First-principles data

DD-PBE0 on HSE06 geometries gives As on Si's site next to Zn on Si's site in diamond cubic Si (Fd-3m) (charge 0, spin 1/2, about Cs symmetry, nucleus: Si with 4 Si at 2.35 to 2.36 Å, 3.81 Å from the atom with the most spin, mean of 2 alike, the lower in isotropic coupling's size of 2 such) (remark: the isotropic part lacks core polarization) a ²⁹Si isotropic hf coupling (A_xx + A_yy + A_zz)/3 of -4.57 MHz and a b(²⁹Si) (A∥ = a + 2b) of -2.40 MHz.